First-principles data

Calculations on a neutral F interstitial in NiRhF6 in P312 (24-atom cell) with r2SCAN yield a largest shift of a host atom of 1.530 Å.

Calculations on a neutral O interstitial in GeSiO4 in P-421m (24-atom cell) with r2SCAN yield a largest shift of a host atom of 0.700 Å.

Calculations on neutral hydrogen in an interstitial position in rhombohedral Sr<sub>2</sub>TlSbO<sub>6</sub> in R-3 (30-atom cell) with r2SCAN yield a largest shift of a host atom of 0.583 Å.

Calculations on neutral carbon in an interstitial position in cubic Nb<sub>3</sub>W<sub>5</sub> in Im-3m (32-atom cell) with r2SCAN yield a largest shift of a host atom of 0.323 Å.

Calculations on a neutral yttrium self-interstitial in tetragonal Y<sub>2</sub>Au<sub>3</sub>AgGa<sub>4</sub> in P-4m2 (30-atom cell) with r2SCAN yield a largest shift of a host atom of 2.426 Å.

With r2SCAN, we obtain for a neutral Se interstitial in K3BiAs6Se12 in P-3 (44-atom cell) a largest shift of a host atom of 1.206 Å.

Calculations on neutral oxygen in an interstitial position in tetragonal Ca<sub>2</sub>YCu<sub>2</sub> in P4/mbm (30-atom cell) with r2SCAN yield a largest shift of a host atom of 0.138 Å.

Calculations on a neutral Cd interstitial in CdHgZn2Se4 in P-42m (32-atom cell) with PBEsol yield a largest shift of a host atom of 2.848 Å.

Calculations on a neutral zinc self-interstitial in monoclinic ordered Cd<sub>0.6</sub>Zn<sub>0.4</sub>S<sub>0.2</sub>Se<sub>0.8</sub> in Cm (30-atom cell) with r2SCAN yield a largest shift of a host atom of 0.308 Å.

Calculations on a neutral sodium self-interstitial in monoclinic Na<sub>2</sub>Te<sub>3</sub>Mo<sub>3</sub>O<sub>16</sub> in C2 (24-atom cell) with HSE06 yield a largest shift of a host atom of 0.817 Å.

Calculations on neutral oxygen in an interstitial position in monoclinic ScInGaN<sub>3</sub> in C2 (36-atom cell) with r2SCAN yield a largest shift of a host atom of 0.475 Å.

Calculations on neutral carbon in an interstitial position in tetragonal NiHfP<sub>2</sub> in P4/nmm (32-atom cell) with r2SCAN yield a largest shift of a host atom of 0.309 Å.

With r2SCAN, we obtain for a neutral H interstitial in Nb14RuPt in Cmmm (32-atom cell) a largest shift of a host atom of 0.073 Å.

Calculations on a neutral selenium self-interstitial in tetragonal AgHg<sub>2</sub>InSe<sub>4</sub> in I-42m (32-atom cell) with PBEsol yield a largest shift of a host atom of 1.099 Å.

Calculations on a neutral Ag interstitial in Y4AuAg3 in P4/mmm (32-atom cell) with r2SCAN yield a largest shift of a host atom of 1.213 Å.

With r2SCAN, we obtain for a neutral strontium self-interstitial in tetragonal SrPtNiGa<sub>2</sub> in P4/nmm (30-atom cell) a largest shift of a host atom of 2.339 Å.

With r2SCAN, we obtain for a neutral palladium vacancy defect (12-fold site) in tetragonal La<sub>2</sub>Pd<sub>5</sub>Ge<sub>2</sub> in P4/mmm (36-atom cell) a largest shift of a host atom of 0.291 Å.

Calculations on neutral lithium in an interstitial position in rhombohedral TlFeF<sub>6</sub> in R-3 (32-atom cell) with r2SCAN yield a largest shift of a host atom of 0.223 Å.

With r2SCAN, we obtain for a neutral antimony self-interstitial in rhombohedral In<sub>4</sub>Ga<sub>3</sub>Sb<sub>7</sub> in R3 (28-atom cell) a largest shift of a host atom of 1.893 Å.

With PBEsol, we obtain for a neutral yttrium self-interstitial in orthorhombic YAgS<sub>2</sub> in Pnma (32-atom cell) a largest shift of a host atom of 1.964 Å.

With r2SCAN+D3(BJ), we obtain for neutral lithium in an interstitial position in trigonal ZrSn<sub>3</sub>S<sub>7</sub>Se in P3m1 (36-atom cell) a largest shift of a host atom of 0.242 Å.

Calculations on neutral hydrogen in an interstitial position in cubic CuGa<sub>4</sub>AlO<sub>8</sub> in F-43m (28-atom cell) with r2SCAN yield a largest shift of a host atom of 0.141 Å.

Calculations on a neutral Cu interstitial in InGaAl2Sb4 in Amm2 (32-atom cell) with r2SCAN yield a largest shift of a host atom of 0.139 Å.

With r2SCAN, we obtain for a neutral tin self-interstitial in triclinic Sn<sub>2</sub>GeSi<sub>9</sub> in P1 (24-atom cell) a largest shift of a host atom of 2.457 Å.